{"formula": "cubic bismuth rhodium telluride (BiRhTe)", "sg": "P2₁3", "case": "temperature: 600, bands: hse06", "xc": "Boltzmann transport at a constant relaxation time (r2SCAN's bands fitted to HSE06's, with spin-orbit coupling)", "thermopower of the undoped material at 600 K [μV K⁻¹]": 174}
{"formula": "monoclinic HfTeS", "sg": "P2/m", "case": "temperature: 600, bands: hse06", "xc": "Boltzmann transport at a constant relaxation time (r2SCAN's bands fitted to HSE06's, with spin-orbit coupling)", "thermopower of the undoped material at 600 K [μV K⁻¹]": 52}
{"formula": "cubic RuPo₂", "sg": "Pa3̄", "case": "temperature: 600, bands: hse06", "xc": "Boltzmann transport at a constant relaxation time (r2SCAN's bands fitted to HSE06's, with spin-orbit coupling)", "thermopower of the undoped material at 600 K [μV K⁻¹]": -127}
{"formula": "monoclinic PbSn₂GeTe₄", "sg": "Cm", "case": "temperature: 600, bands: hse06", "xc": "Boltzmann transport at a constant relaxation time (r2SCAN's bands fitted to HSE06's, with spin-orbit coupling)", "thermopower of the undoped material at 600 K [μV K⁻¹]": 50}
{"formula": "cubic nickel diarsenide", "case": "temperature: 600, bands: hse06", "xc": "Boltzmann transport at a constant relaxation time (r2SCAN's bands fitted to HSE06's, with spin-orbit coupling)", "thermopower of the undoped material at 600 K [μV K⁻¹]": 49}
{"formula": "tetragonal zinc lead phosphide (ZnPbP₈)", "sg": "P4/nmm", "case": "temperature: 600", "xc": "a constant relaxation time in r2SCAN with spin-orbit coupling", "thermopower of the undoped material at 600 K [μV K⁻¹]": -64}
{"formula": "rhombohedral Li₃Ti₈Co₃Ni₆Sn₈", "sg": "R3m", "case": "temperature: 600, bands: hse06", "xc": "Boltzmann transport at a constant relaxation time (r2SCAN's bands fitted to HSE06's, with spin-orbit coupling)", "thermopower of the undoped material at 600 K [μV K⁻¹]": -244}
{"formula": "rhombohedral ordered RuGe₀.₄₃₇₅Si₀.₅₆₂₅", "sg": "R3", "case": "temperature: 600, bands: hse06", "xc": "Boltzmann transport at a constant relaxation time (r2SCAN's bands fitted to HSE06's, with spin-orbit coupling)", "thermopower of the undoped material at 600 K [μV K⁻¹]": 102}
{"formula": "monoclinic ZrTeS", "sg": "P2₁/m", "case": "temperature: 600, bands: hse06", "xc": "Boltzmann transport at a constant relaxation time (r2SCAN's bands fitted to HSE06's, with spin-orbit coupling)", "thermopower of the undoped material at 600 K [μV K⁻¹]": 71}
{"formula": "tetragonal cadmium antimonide (CdSb₂)", "sg": "I4₁22", "case": "temperature: 600, bands: hse06", "xc": "Boltzmann transport at a constant relaxation time (r2SCAN's bands fitted to HSE06's, with spin-orbit coupling)", "thermopower of the undoped material at 600 K [μV K⁻¹]": -133}
{"formula": "monoclinic Pd₅As₂Se₈", "sg": "C2/c", "case": "temperature: 600, bands: hse06", "xc": "Boltzmann transport at a constant relaxation time (r2SCAN's bands fitted to HSE06's, with spin-orbit coupling)", "thermopower of the undoped material at 600 K [μV K⁻¹]": -336}
{"formula": "beta-molybdenum digermanide", "sg": "I4/mmm", "xc": "Boltzmann transport at a constant relaxation time (r2SCAN's bands fitted to HSE06's, with spin-orbit coupling)", "thermopower of the undoped material at 600 K [μV K⁻¹]": -4, "conductivity effective mass at an electron concentration of 10²⁰ cm⁻³ and 600 K [m_0]": 0.39, "thermopower at 600 K for electron doping of 10²⁰ cm⁻³ within the constant scattering time approximation [μV K⁻¹]": -8, "conductivity effective mass at a hole concentration of 10²⁰ cm⁻³ and 600 K [m_0]": 0.35, "constant-relaxation-time thermoelectric power for 10²⁰ holes/cm³ at 600 K [μV K⁻¹]": -1, "n-type Fermi surface complexity factor Nv*K* at 10²⁰ cm⁻³ and 600 K": 2.5}
{"formula": "orthorhombic sodium indium bismuth antimonide (NaInBiSb₃)", "sg": "Pnma", "case": "temperature: 600, bands: hse06", "xc": "Boltzmann transport at a constant relaxation time (r2SCAN's bands fitted to HSE06's, with spin-orbit coupling)", "thermopower of the undoped material at 600 K [μV K⁻¹]": -162}
{"formula": "RuTe2", "sg": "Pa-3", "case": "temperature: 600", "xc": "a constant relaxation time in r2SCAN with spin-orbit coupling", "thermopower of the undoped material at 600 K [μV K⁻¹]": -157}
{"formula": "orthorhombic tungsten disilicide (WSi₂)", "sg": "Fddd", "xc": "Boltzmann transport at a constant relaxation time (r2SCAN's bands fitted to HSE06's, with spin-orbit coupling)", "thermopower of the undoped material at 600 K [μV K⁻¹]": -26, "conductivity effective mass at an electron concentration of 10²⁰ cm⁻³ and 600 K [m_0]": 0.31, "thermopower at 600 K for electron doping of 10²⁰ cm⁻³ within the constant scattering time approximation [μV K⁻¹]": -36, "conductivity effective mass at a hole concentration of 10²⁰ cm⁻³ and 600 K [m_0]": 0.31, "constant-relaxation-time thermoelectric power for 10²⁰ holes/cm³ at 600 K [μV K⁻¹]": 0.0, "n-type Fermi surface complexity factor Nv*K* at 10²⁰ cm⁻³ and 600 K": 2.8}
{"formula": "hexagonal magnesium telluride (MgTe)", "sg": "P6̄m2", "xc": "Boltzmann transport at a constant relaxation time (r2SCAN's bands fitted to HSE06's, with spin-orbit coupling)", "thermopower of the undoped material at 600 K [μV K⁻¹]": -1, "conductivity effective mass at an electron concentration of 10²⁰ cm⁻³ and 600 K [m_0]": 0.34, "thermopower at 600 K for electron doping of 10²⁰ cm⁻³ within the constant scattering time approximation [μV K⁻¹]": -15, "conductivity effective mass at a hole concentration of 10²⁰ cm⁻³ and 600 K [m_0]": 0.46, "constant-relaxation-time thermoelectric power for 10²⁰ holes/cm³ at 600 K [μV K⁻¹]": 14, "n-type Fermi surface complexity factor Nv*K* at 10²⁰ cm⁻³ and 600 K": 3.8}